According to optPBE-vdW, Cd4SeSTe2 [Aem2] (remark: without LO-TO splitting) has an ω_max(Γ) of 242 cm^-1.